DFT results

At the GGA-PBEsol level, AuInSn [C2/m, No. 12] shows a cell length a of 7.677 Å, a b-axis lattice constant of 4.407 Å, a c-axis length of 8.923 Å, a volumetric mass density of 9.877 g/cm³, a ⟨d_NN⟩ of 2.783 Å and a lattice parameter β (conventional cell) of 106.5 °.
At the rVV10 level, C₅H₄Br₂OS₂ [C2/c, No. 15] (pressurized to 3 GPa) shows an effective mass of electrons of 0.90 m0.
At the r2SCAN+rVV10 level, LaNiRuSn₂ [P4/nmm, No. 129] shows a DOS near E_F (about ±0.2 eV) of 0.535 states/eV per atom.
At the HSE level, ordered Hg₀.₂Cd₀.₈S [I4̄, No. 82] shows a volume per atom of 25.7 Å^3/atom.